First-principles data

α-cristobalite SiO2(101) with 4.9 single silanols per nm², band of the Si-O stretch of OH bonded to Si (mixed with the motion of the slab's own bonds; bend of OH bonded to Si; the higher in wavenumber of 2 such; 6 modes per cell) at the reacting site before the step O-MoOCl3* + H2O → O-MoOCl2(OH)* + HCl (earlier: MoOCl4 binds at O-H and loses Cl as HCl), 1.6 nm² cell by DFT-PBEsol (remark: such values missed their lab check in r2SCAN+rVV10) => mean harmonic wavenumber weighted by IR intensity 957 cm⁻¹
gallium nitride, Mn dopant on a Ga site paired with a missing Ga atom, charge +1, spin 2, about C1 symmetry, nucleus: Ga with 4 N at 1.93 to 1.96 Å, 6.11 Å from the atom with the most spin by r2SCAN on HSE06 geometries (remark: a state with opposed spins is lower; the ground state is unsure) => nuclear quadrupole coupling constant (NQCC) of gallium-69 10.5 MHz, site spin magnetisation (Voronoi-cell integration) -0.006 electrons
tin disulfide (P3̄m1), 1T, tension along [101̄0], other stresses relaxed by HSE06 on r2SCAN+rVV10 geometries (remark: the same calculation in r2SCAN+rVV10 missed its lab check; in r2SCAN+rVV10 an instability sets in before the peak) => σ_ideal in tension, estimated at r2SCAN+rVV10's strain of maximum stress 10.4 GPa
elementary step SiH₃N(CH₃)₂* → SiH₂N(CH₃)₂* + H* on the Si termination of TaSi₂(101̄2) at 6.5 nm⁻² I precoverage, in-plane cell area 1.53 nm² by harmonic transition-state theory on r2SCAN+rVV10//rev-vdW-DF2 (remark: the same calculation in rev-vdW-DF2 missed its lab check on clean surfaces' barriers; the surface itself rearranges; the search may have missed a lower arrangement of the layer; may be too fast, as any rise to the separated fragments isn't counted) => log10 of the reactive sticking coefficient at 300 °C, neglecting site blocking by the layer -20.0
In-Ga-Zn oxide (amorphous, 1:4:1 metal atomic ratio), Ga atom (bonded to 4 O; 3.16 Å from the defect) at an O vacancy (charge +2; the missing O was bonded to 1 In, 1 Ga and 1 Zn; nearest metals Zn at 2.2 Å, In at 2.4 Å, Ga at 2.7 Å, Ga at 3.2 Å and Ga at 3.8 Å) by DFT-r2SCAN (remark: not checked against measurements; a learned potential made the glass; without the cell's charged background, about 0.2 eV higher per unit of positive charge; with the core hole its sign may differ) => ΔEB(Ga 1s, initial state) with respect to the pristine-film Ga average -0.20 eV, initial-state contribution to the Ga 1s binding energy shift, referenced to the same atom with no defect present 0.06 eV
polar orthorhombic (Pca21) ZrO2, (101) film at -1% biaxial strain, lowest unconstrained path found for polarization reversal in 32 formula units by r2SCAN+rVV10 => transition-state cell volume normalized per cation site 33.69 Å³, theoretical band gap (at the transition state) 4.80 eV
gaseous HfI(NMe2), name: (dimethylamido)iodohafnium by binary-encounter-Bethe (BEB) theory on Hartree-Fock orbitals with an ωB97M-V threshold (remark: not checked against measurements) => total electron-impact ionization cross section Q_ion(8 eV) 0.562 Å², total electron-impact ionization cross section Q_ion(10 eV) 1.47 Å², total electron-impact ionization cross section Q_ion(12 eV) 3.19 Å²
non-crystalline As₂Se₃, one He atom, diffusion bottleneck in a single cell, its center 2.47 Å from the closest atom of the guest-free glass, closest contact d(He–As) = 2.77 Å by transition-state theory on r2SCAN+rVV10 (remark: not checked against measurements; a learned potential made the glass; uncertain by an order of magnitude or more; a real film may be far more permeable) => log_10 of the 25 °C dilute-gas permeability through that cell, expressed in mol s⁻¹ m⁻¹ Pa⁻¹ -18.9, log_10 of the 200 °C dilute-gas permeability through that cell, expressed in mol s⁻¹ m⁻¹ Pa⁻¹ -16.6, log_10 of the 400 °C dilute-gas permeability through that cell, expressed in mol s⁻¹ m⁻¹ Pa⁻¹ -15.5